- BaCu2S2 (Pnma), (210) surface, ending in S over S and Ba: r²SCAN surface energy per unit area 0.57 J/m2